With CCSD(T)//ωB97X-D3(BJ), we obtain for the gas-phase dissociative electron attachment e⁻ + SiMe3(CF3) → SiMe2(CF3) + CH3⁻ (remark: not checked against measurements) a thermodynamic energy threshold E_thr at 0 K of 3.96 eV. With DFT (PBEsol), we obtain for the band of the twist of CH2 bonded to C and O (one mode per cell) at the reacting site after the step O-H* + SiMe3(OEt) → O-SiMe2(OEt)* + CH4 on SiO2 (amorphous, surface OH: 4.1 nm⁻²) (1.5 nm² cell) (remark: such values missed their lab check in r2SCAN+rVV10; one small patch, and a learned potential made the glass; the product may have lower forms) a vibrational frequency in the harmonic approximation of 1268 cm^-1. With optB86b-vdW on r2SCAN geometries, we obtain for dissolved Ti in ZrSi2 in Cmcm (rich limits set by the pure elements or spontaneous vacancies, ignoring other compounds) (remark: not checked against measurements) an activation energy for interstitial diffusion at equilibrium under Zr-rich conditions, referenced to the most stable site of 3.91 eV and an activation energy for interstitial diffusion at equilibrium under Si-rich conditions, referenced to the most stable site of 4.99 eV. With harmonic transition-state theory on optB88-vdW//rev-vdW-DF2, we obtain for the reaction Co(tmeda)(C2H4)* → Co(tmeda)* + C2H4* on Co(0001) (tmeda: tetramethylethylenediamine) (remark: the same calculation in rev-vdW-DF2 missed its lab check on barriers) a log10 of the forward rate constant in s⁻¹ at 200 °C of 12.2, a log10 of the forward rate constant in s⁻¹ at 300 °C of 12.3, a log10 of the forward rate constant in s⁻¹ at 400 °C of 12.3 and a log10 k_b (s⁻¹ per site, unit coverages) at 300 °C of 6.9. With HSE06+D3(BJ)//r2SCAN+rVV10, we obtain for a 2-atom copper nucleus on the clean monoclinic WO3(001) surface (lowest form found, unreacted with the surface) (remark: the same calculation in r2SCAN+rVV10 missed its lab check; the program warned about an electronic state) a −E_form per atom of the adsorbed cluster, relative to isolated adatoms (positive = stable) of -0.37 eV, a dissociation energy for loss of one atom as an isolated adatom of -0.73 eV and an E_b/n relative to isolated gas-phase atoms (positive = bound) of 2.31 eV. With RPBE//rev-vdW-DF2, we obtain for the reaction Ru(cod)(CO)3(g) + 9/16 chd(g) → Ru(s) + 0.9062 cod(g) + 15/16 C6H6(g) + 3/2 CO2(g) (chd: 1,3-cyclohexadiene, cod: 1,5-cyclooctadiene) (remark: this method missed its lab check, putting depositions too far uphill) a ΔE_elec of reaction of -1.52 eV, a reaction free energy at 200 °C with each gas at 1 bar of -2.61 eV, a reaction free energy at 300 °C with each gas at 1 bar of -2.83 eV and a reaction free energy at 400 °C with each gas at 1 bar of -3.04 eV. With HSE06 hybrid DFT, we obtain for an I_P center in Ga3AlP4 in P-43m (an ordered alloy) a shortest I–Al bond length, q = +2 of 2.72 angstrom, a distance of the I atom from the lattice site, charge +2 of 0.01 angstrom, a shortest I–Al bond length, q = +1 of 2.69 angstrom, a distance of the I atom from the lattice site, charge +1 of 0.00 angstrom, a shortest I–Al bond length, q = 0 of 2.67 angstrom and a distance of the I atom from the lattice site, charge 0 of 0.10 angstrom. With HSE06 ΔSCF on r2SCAN+rVV10 geometries, we obtain for a C atom (bonded to H and 3 F) of intact adsorbed CHF3 on clean anatase TiO2(101) (coverage 0.86 per nm²) (remark: its lab check passed, but had no case like this) a binding energy E_b of the carbon 1s level with respect to the vacuum level of the surface without adsorbates (calibrated to one measured line) of 298.03 eV. Calculations on an O atom (bonded to 3 Ga; 2.65 Å from the defect) at interstitial H (charge -1; as a hydroxyl; nearest metals Ga at 2.4 Å, Ga at 2.6 Å, Zn at 2.7 Å, Ga at 2.8 Å and Ga at 2.8 Å) in amorphous GaZnO_x (Ga/Zn = 1/1) with r2SCAN meta-GGA (remark: such values missed their lab check; a learned potential made the glass; metals trap two of the electrons) yield a nuclear quadrupole coupling constant C_Q of ¹⁷O of 5.80 MHz and a quadrupolar asymmetry parameter η_Q of 0.31. Calculations on the (Ca_Al + H_i) complex in wurtzite AlN (charge +1, spin 1/2, about C1 symmetry) with PBEsol on HSE06 geometries yield a total spin population on the Al atoms of 0.02 electrons, a total spin population on the Ca atoms of 0.05 electrons, a total spin population on the H atoms of 0.00 electrons and a total spin population on the N atoms of 0.94 electrons. With r2SCAN+rVV10, we obtain for the band of the symmetric N-C stretch of CH3 bonded to N (2 modes per cell) at the reacting site after the step N-H* + HfCp(NMe2)3 → N-Hf(C5H5)(NMe2)2* + HNMe2 on β-Si3N4(0001) with 6.0 NH2 and 6.0 NH per nm² (1.5 nm² cell) (remark: such values missed their lab check in r2SCAN+rVV10; the product may have lower forms) a lower end of the band's harmonic frequency range of 962 cm^-1 and a highest harmonic normal-mode frequency within the band of 977 cm^-1. Calculations on gaseous ZnHI (name: hydridoiodozinc) with binary-encounter-Bethe (BEB) theory on Hartree-Fock orbitals with an ωB97M-V threshold (remark: this method missed its lab check) yield a σ_max (total electron-impact ionization) of 8.71 Å².